First-principles data

Calculations on BaCa2Cd (Cmcm) with PBEsol yield a ΘD (elastic) of 152.9 K.